{"formula": "PtSi", "sg": "I4/mcm", "xc": "r²SCAN", "Pt–Si nearest-neighbor distance [Å]": 2.42}
{"formula": "FrTlMnCl4", "sg": "P2_1/m", "xc": "HSE06", "theoretical smallest direct gap [eV]": 4.75, "theoretical band gap with SOC [eV]": 4.36}
{"formula": "benitoite-type TlGe3TaO9", "xc": "r²SCAN", "E above hull [meV per atom]": 15, "E_coh per atom [eV atom⁻¹]": 5.42, "mass density [g cm⁻³]": 5.66, "SOC-corrected formation energy [eV atom⁻¹]": -2.032}
{"formula": "BaSr2In6", "sg": "P6/mmm", "xc": "r²SCAN", "dNN(In–In) [Å]": 2.78, "Sr–In nearest-neighbor distance [Å]": 3.73, "Ba–In nearest-neighbor distance [Å]": 3.75}